Simulation summary

formula	space group	case	method	remark	total magnetic moment per cell [μB]	largest single-site spin moment (m_max) [μB]
Zr3Ni3Sb4	I-43d	neutral Ni-on-Zr antisite, 40-atom cell	DFT-LDA	doubtful	0.000	0.000